We ran RPBE on rescaled r2SCAN geometries on a free-standing 0.78 nm diameter [110] nanowire of Al3Sc [Pm-3m] (16 atoms per repeat, as Al12Sc4) (remark: functionals differ widely on its moments; its moments gain little, and may vanish with more k-points) and found that its maximum atomic magnetic moment is 0.00 μ_B.

We ran PBEsol on an unsupported (0001) film with a thickness of 0.4 nm, made of Co [P6<sub>3</sub>/mmc] (number of atomic layers N = 2) and found that its maximum atomic magnetic moment is 1.68 μ_B and its summed site magnetic moments Σm_i per 2-atom cell is 3.36 μ_B.

We ran r2SCAN on an unsupported (111) film with a thickness of 0.67 nm, made of Ta [Im-3m] (number of atomic layers N = 7) (remark: magnetic here, unlike the bulk, perhaps spuriously; functionals differ widely on its moments) and found that its maximum atomic magnetic moment is 0.42 μ_B, its minimum atomic magnetic moment m<sub>min</sub> (negative when opposite to the largest moment) is -0.21 μ_B and its summed site magnetic moments Σm_i per 7-atom cell is 1.01 μ_B.

When a free-standing 1.76 nm thick (111) film of Rh [Fm-3m] (8 atomic layers) is calculated with r2SCAN (remark: the relaxation wasn't fully converged; magnetic here, unlike the bulk, perhaps spuriously; its moments are unsure; functionals differ widely on its moments), the maximum atomic magnetic moment is 0.25 μ_B, the minimum atomic magnetic moment m<sub>min</sub> (negative when opposite to the largest moment) is -0.05 μ_B and the summed site magnetic moments Σm_i per 8-atom cell is 0.54 μ_B.

We ran r2SCAN on an unsupported (112) film with a thickness of 1.09 nm, made of TaP [I4<sub>1</sub>md] (10-atomic-layer slab, asymmetrically terminated, topmost layer Ta) (remark: magnetic here, unlike the bulk, perhaps spuriously; functionals differ widely on its moments) and found that its maximum atomic magnetic moment is 0.45 μ_B, its minimum atomic magnetic moment m<sub>min</sub> (negative when opposite to the largest moment) is -0.01 μ_B and its summed site magnetic moments Σm_i per 20-atom cell is 1.00 μ_B.

When an isolated [010] wire in vacuum, 0.58 nm in diameter, of IrSi [Pnma] (6 atoms/cell, cell formula Ir<sub>3</sub>Si<sub>3</sub>) is calculated with RPBE on rescaled r2SCAN geometries (remark: its moments gain little, and may vanish with more k-points), the maximum atomic magnetic moment is 0.10 μ_B, the minimum atomic magnetic moment m<sub>min</sub> (negative when opposite to the largest moment) is 0.00 μ_B and the summed site magnetic moments Σm_i per 6-atom cell is 0.24 μ_B.

When a free-standing 1.52 nm diameter [110] nanowire of RhAl [Pm-3m] (58 atoms per repeat, as Al29Rh29) is calculated with RPBE on rescaled r2SCAN geometries (remark: its moments gain little, and may vanish with more k-points), the maximum atomic magnetic moment is 0.09 μ_B, the minimum atomic magnetic moment m<sub>min</sub> (negative when opposite to the largest moment) is 0.00 μ_B and the summed site magnetic moments Σm_i per 58-atom cell is 0.65 μ_B.

We ran RPBE on rescaled r2SCAN geometries on an isolated [010] wire in vacuum, 0.75 nm in diameter, of RhSi [Pnma] (10 atoms/cell, cell formula Rh<sub>5</sub>Si<sub>5</sub>) (remark: functionals differ widely on its moments; its moments gain little, and may vanish with more k-points) and found that its maximum atomic magnetic moment is 0.00 μ_B.